## Ba4Pt2ZnCuSb4 in Imm2, -1% uniaxial strain along [001]
HSE06 results
density of states within about 0.4 eV of the Fermi level: 0.135 states/eV per atom
energy relative to the unstrained cell: 0.781 meV/atom
uniaxial stress, positive in tension: -0.914 GPa

## orthorhombic Sr2Mg2CdAgSn4 in C222
r2SCAN results
density of states within about 0.4 eV of the Fermi level: 0.232 states/eV per atom
shear modulus (Hill average): 24.11 GPa
Young's modulus (Hill average): 61.69 GPa
highest zone-centre vibration of the computed cell: 231.9 cm⁻¹
energy of mixing from SrMgAgSn2 and SrMgCdSn2 in the I-4m2 structure: -8.220 meV/atom
Poisson's ratio (Hill average): 0.279

## RuIr3 in Pm-3m
BLYP results
density of states within about 0.4 eV of the Fermi level: 1.080 states/eV per atom

## tetragonal Nb2VC3 in P4/mmm
r2SCAN+SOC results
density of states within about 0.4 eV of the Fermi level: 0.465 states/eV per atom

## monoclinic Zr6ScGa2O3 in C2/m
LDA results
density of states within about 0.4 eV of the Fermi level: 0.731 states/eV per atom

## trigonal PtAu2 in P-3m1
LDA results
density of states within about 0.4 eV of the Fermi level: 0.445 states/eV per atom

## trigonal Pd9InSb2 in P-3m1
HSE06 results
density of states within about 0.4 eV of the Fermi level: 0.256 states/eV per atom

## orthorhombic W6PbGe2P3 in Cmm2
r2SCAN+rVV10 results
density of states within about 0.4 eV of the Fermi level: 0.426 states/eV per atom
energy of mixing from W2GeP and W2PbP in the P4mm structure: 84.22 meV/atom

## monoclinic HfZrZnN in C2/m
r2SCAN results
density of states within about 0.4 eV of the Fermi level: 0.379 states/eV per atom
highest zone-centre vibration of the computed cell: 565.7 cm⁻¹
energy of mixing from Hf2ZnN and Zr2ZnN in the R-3m structure: -14.02 meV/atom

## monoclinic Ni2InF8 in C2/m, using the Pd2InF8 cell parameters
LDA results
density of states within about 0.4 eV of the Fermi level: 0.514 states/eV per atom
spin polarisation near the Fermi level: -9.32 %
largest spin moment on one atom: 1.142 μB

## BaCdCu2O4 in Cmmm
r2SCAN+rVV10 results
density of states within about 0.4 eV of the Fermi level: 0.352 states/eV per atom

## trigonal SnZr3STe7 in P3m1, (0001) biaxial strain, ε = -3.6%
HSE06 results
density of states within about 0.4 eV of the Fermi level: 0.244 states/eV per atom